LDA predicts that a 2D sheet of Pt3S2Se4 [No. 12] (2-layer slab) has an E_vac − E_VBM of 5.26 eV.
HSEsol predicts that the (11-20) face of CrCuS2 [No. 160] (6.9 Å thin film) has an E_vac − E_VBM of 5.71 eV.
HSE06@PBE gives a 2D sheet of 4H-CdI2 (3-layer slab) an E_vac − E_VBM of 6.85 eV.
r²SCAN gives the (10-10) face of ordered Sc0.5Ga0.5N [No. 166] (4.5 Å thin film) an E_vac − E_VBM of 3.02 eV.
AM05 gives the (11-20) face of ZnGaInO4 [No. 160] (6.6 Å thin film) an E_vac − E_VBM of 6.22 eV.
r²SCAN gives the (010) face of ZnHg2Mg2Te5 [No. 8] (9.0 Å thin film) an E_vac − E_VBM of 5.57 eV.
PBE predicts that the (11-20) surface of MgZnO2 [R-3m] (4.6 Å film) has an E_vac − E_VBM of 4.35 eV.
PBE gives the (100) face of alpha-PbO2-type GeO2 (6.6 Å thin film) an E_vac − E_VBM of 8.41 eV.
WC gives the (0001) surface of SiGe [R-3m] (6.4 Å film, hydrogen-capped) an E_vac − E_VBM of 4.71 eV.
WC gives a 2D sheet of Mo3Se5S (remark: doubtful) an E_vac − E_VBM of 5.57 eV.
PBE predicts that the (11-20) face of ordered Sn0.5Ge0.5 [No. 166] (6.6 Å film with H-terminated surfaces) has an E_vac − E_VBM of 4.72 eV.
PBE gives the (001) face of rock-salt ScN [No. 225] (4.5 Å thin film) an E_vac − E_VBM of 3.30 eV.
WC predicts that a (0001)-cut slab of Lu2O3 (~12 Å thick) has an E_vac − E_VBM of 6.65 eV.
PBE+D3(BJ) gives a 2D sheet of ordered In0.5Ga0.5S [No. 186] (1-layer-thick film) (remark: doubtful) an E_vac − E_VBM of 6.55 eV.
r²SCAN predicts that the (10-10) face of wurtzite AlN (10.8 Å thin film) has an E_vac − E_VBM of 5.80 eV. As measured, AlN (P63mc) has an ionisation energy of 9.5 eV (air-exposed epitaxial film, unchanged after sputter and anneal, synchrotron ARUPS).
PBEsol gives a (0001)-cut slab of SiO2 (around 7 angstroms thick, outermost oxygen swapped out for selenium) an E_vac − E_VBM of 6.43 eV.
WC predicts that the (100) face of Zn2MgO3 [No. 36] (14.6 Å thin film) has an E_vac − E_VBM of 6.39 eV.
PBE gives the (11-20) surface of InAl2BSb4 [R3m] (8.4 Å film) an E_vac − E_VBM of 4.62 eV.
revPBE predicts that the (001) face of scheelite HfGeO4 (5.3 Å thin film) has an E_vac − E_VBM of 7.13 eV.
PBEsol gives the (001) surface of ZrO2 [Pnma] (14.5 Å film) an E_vac − E_VBM of 6.20 eV.
PBEsol predicts that the (11-20) surface of CdHgSSe [R3m] (6.4 Å film) has an E_vac − E_VBM of 5.57 eV.
HSE06@PBE gives the (10-10) face of ZnMg2O3 [No. 164] (5.1 Å thin film) an E_vac − E_VBM of 7.18 eV.
HSE06@PBE predicts that a 2D sheet of ZnSiCl6 has an E_vac − E_VBM of 8.56 eV.
RPBE gives a (11-20) film of InN (about 7 Å thick, with Sc for the outermost In) an E_vac − E_VBM of 3.65 eV.